1. *Mo(NH3)P(PF3) → *MoP(PF3) + *NH3 on β-Mo2N(001) (Mo/N-terminated): rev-vdW-DF2 (remark: this method puts whole depositions too far uphill; the program warned about an electronic state) reaction energy (each species adsorbed separately) 0.01 eV
2. cleavage of chlorine from surface-bound SiCl2N(CH3)2, with SiClN(CH3)2 and Cl both staying adsorbed, on Mo5Si3(110) terminated by silicon: RPBE//rev-vdW-DF2 (remark: not checked against measurements) reaction energy (each species adsorbed separately) -0.67 eV